Calculated properties

DFT-PBEsol run on C (space group Fd-3m), Ge migration by the interstitial mechanism, path: the lowest for long-range travel, charge 0 (remark: a change of spin could lower the barrier; the same calculation in r2SCAN missed its lab check) finished: minimum eigenvalue of ΔP_ij = P_ij(saddle) − ⟨P_ij(ground state)⟩, averaged over orientations, P being the elastic dipole tensor (positive for expansion) = -38.5 eV, ΔP_2 (ΔP_1 ≤ ΔP_2 ≤ ΔP_3), principal values of the saddle-point elastic dipole minus the orientation-averaged ground-state dipole, positive = expansive = 12.6 eV, maximum eigenvalue of the elastic dipole difference P_saddle − ⟨P_gs⟩, with ⟨ ⟩ the average over orientations (positive = expansive) = 35.8 eV
DFT-r2SCAN run on diamond cubic Si (space group Fd-3m), F migration by the interstitial mechanism, path: the lowest for long-range travel, charge -1 (remark: this method missed its lab check) finished: minimum eigenvalue of ΔP_ij = P_ij(saddle) − ⟨P_ij(ground state)⟩, averaged over orientations, P being the elastic dipole tensor (positive for expansion) = -7.1 eV, ΔP_2 (ΔP_1 ≤ ΔP_2 ≤ ΔP_3), principal values of the saddle-point elastic dipole minus the orientation-averaged ground-state dipole, positive = expansive = 4.0 eV, maximum eigenvalue of the elastic dipole difference P_saddle − ⟨P_gs⟩, with ⟨ ⟩ the average over orientations (positive = expansive) = 4.0 eV
DFT-HSE06 run on baddeleyite (ZrO2), diffusion of the N_O-V_O complex, path: the lowest for long-range travel along one line, charge -1 (remark: a rival form or path lies close; not checked against measurements) finished: minimum eigenvalue of ΔP_ij = P_ij(saddle) − ⟨P_ij(ground state)⟩, averaged over orientations, P being the elastic dipole tensor (positive for expansion) = -6.0 eV, ΔP_2 (ΔP_1 ≤ ΔP_2 ≤ ΔP_3), principal values of the saddle-point elastic dipole minus the orientation-averaged ground-state dipole, positive = expansive = -1.4 eV, maximum eigenvalue of the elastic dipole difference P_saddle − ⟨P_gs⟩, with ⟨ ⟩ the average over orientations (positive = expansive) = 2.7 eV
DFT-r2SCAN run on diamond-cubic Ge, interstitial As diffusion, path: the lowest for long-range travel, charge 0 (remark: a rival form or path lies close; this method missed its lab check) finished: minimum eigenvalue of ΔP_ij = P_ij(saddle) − ⟨P_ij(ground state)⟩, averaged over orientations, P being the elastic dipole tensor (positive for expansion) = -5.5 eV, ΔP_2 (ΔP_1 ≤ ΔP_2 ≤ ΔP_3), principal values of the saddle-point elastic dipole minus the orientation-averaged ground-state dipole, positive = expansive = -1.6 eV, maximum eigenvalue of the elastic dipole difference P_saddle − ⟨P_gs⟩, with ⟨ ⟩ the average over orientations (positive = expansive) = 9.1 eV
DFT-HSE06 run on wurtzite AlN (space group P63mc), interstitial Hf diffusion, path: the lowest for long-range travel within one plane, charge +2 (remark: a rival form or path lies close; not checked against measurements) finished: minimum eigenvalue of ΔP_ij = P_ij(saddle) − ⟨P_ij(ground state)⟩, averaged over orientations, P being the elastic dipole tensor (positive for expansion) = -8.4 eV, ΔP_2 (ΔP_1 ≤ ΔP_2 ≤ ΔP_3), principal values of the saddle-point elastic dipole minus the orientation-averaged ground-state dipole, positive = expansive = 0.5 eV, maximum eigenvalue of the elastic dipole difference P_saddle − ⟨P_gs⟩, with ⟨ ⟩ the average over orientations (positive = expansive) = 7.8 eV
DFT-r2SCAN run on cubic Y2O3, interstitial Si diffusion, path: the lowest for long-range travel, charge +4 (remark: not checked against measurements) finished: minimum eigenvalue of ΔP_ij = P_ij(saddle) − ⟨P_ij(ground state)⟩, averaged over orientations, P being the elastic dipole tensor (positive for expansion) = -12.4 eV, ΔP_2 (ΔP_1 ≤ ΔP_2 ≤ ΔP_3), principal values of the saddle-point elastic dipole minus the orientation-averaged ground-state dipole, positive = expansive = -1.6 eV, maximum eigenvalue of the elastic dipole difference P_saddle − ⟨P_gs⟩, with ⟨ ⟩ the average over orientations (positive = expansive) = 1.1 eV
DFT-HSE06 run on rock-salt MgO, interstitial Li diffusion, path: the lowest for long-range travel, charge +1 (remark: not checked against measurements) finished: minimum eigenvalue of ΔP_ij = P_ij(saddle) − ⟨P_ij(ground state)⟩, averaged over orientations, P being the elastic dipole tensor (positive for expansion) = -6.9 eV, ΔP_2 (ΔP_1 ≤ ΔP_2 ≤ ΔP_3), principal values of the saddle-point elastic dipole minus the orientation-averaged ground-state dipole, positive = expansive = 6.7 eV, maximum eigenvalue of the elastic dipole difference P_saddle − ⟨P_gs⟩, with ⟨ ⟩ the average over orientations (positive = expansive) = 11.9 eV
RPBE run on W (space group Im-3m), interstitial N diffusion, path: the lowest for long-range travel (remark: the same calculation in PBEsol missed its lab check) finished: minimum eigenvalue of ΔP_ij = P_ij(saddle) − ⟨P_ij(ground state)⟩, averaged over orientations, P being the elastic dipole tensor (positive for expansion) = -1.2 eV, ΔP_2 (ΔP_1 ≤ ΔP_2 ≤ ΔP_3), principal values of the saddle-point elastic dipole minus the orientation-averaged ground-state dipole, positive = expansive = 5.2 eV, maximum eigenvalue of the elastic dipole difference P_saddle − ⟨P_gs⟩, with ⟨ ⟩ the average over orientations (positive = expansive) = 5.2 eV
DFT-HSE06 run on 4H-SiC, diffusion of the N_C-V_C complex, path: the lowest for long-range travel within one plane, charge -1 (remark: a rival form or path lies close; not checked against measurements) finished: minimum eigenvalue of ΔP_ij = P_ij(saddle) − ⟨P_ij(ground state)⟩, averaged over orientations, P being the elastic dipole tensor (positive for expansion) = -17.4 eV, ΔP_2 (ΔP_1 ≤ ΔP_2 ≤ ΔP_3), principal values of the saddle-point elastic dipole minus the orientation-averaged ground-state dipole, positive = expansive = 11.7 eV, maximum eigenvalue of the elastic dipole difference P_saddle − ⟨P_gs⟩, with ⟨ ⟩ the average over orientations (positive = expansive) = 22.8 eV
DFT-PBEsol run on Si2N2O (space group Cmc21), interstitial Ga diffusion, path: the lowest for long-range travel along one line, charge +1 (remark: not checked against measurements) finished: minimum eigenvalue of ΔP_ij = P_ij(saddle) − ⟨P_ij(ground state)⟩, averaged over orientations, P being the elastic dipole tensor (positive for expansion) = -3.3 eV, ΔP_2 (ΔP_1 ≤ ΔP_2 ≤ ΔP_3), principal values of the saddle-point elastic dipole minus the orientation-averaged ground-state dipole, positive = expansive = -0.6 eV, maximum eigenvalue of the elastic dipole difference P_saddle − ⟨P_gs⟩, with ⟨ ⟩ the average over orientations (positive = expansive) = 6.2 eV
DFT-PBEsol run on zincite (ZnO), interstitial Mg diffusion, path: the lowest for long-range travel within one plane, charge +2 (remark: a rival form or path lies close; not checked against measurements) finished: minimum eigenvalue of ΔP_ij = P_ij(saddle) − ⟨P_ij(ground state)⟩, averaged over orientations, P being the elastic dipole tensor (positive for expansion) = 0.0 eV, ΔP_2 (ΔP_1 ≤ ΔP_2 ≤ ΔP_3), principal values of the saddle-point elastic dipole minus the orientation-averaged ground-state dipole, positive = expansive = 2.2 eV, maximum eigenvalue of the elastic dipole difference P_saddle − ⟨P_gs⟩, with ⟨ ⟩ the average over orientations (positive = expansive) = 3.0 eV
DFT-PBEsol run on alpha-quartz SiO2 (space group P3221), interstitial Al diffusion, path: the lowest for long-range travel along one line, charge +3 (remark: a rival form or path lies close; not checked against measurements) finished: minimum eigenvalue of ΔP_ij = P_ij(saddle) − ⟨P_ij(ground state)⟩, averaged over orientations, P being the elastic dipole tensor (positive for expansion) = -5.1 eV, ΔP_2 (ΔP_1 ≤ ΔP_2 ≤ ΔP_3), principal values of the saddle-point elastic dipole minus the orientation-averaged ground-state dipole, positive = expansive = -0.3 eV, maximum eigenvalue of the elastic dipole difference P_saddle − ⟨P_gs⟩, with ⟨ ⟩ the average over orientations (positive = expansive) = 2.1 eV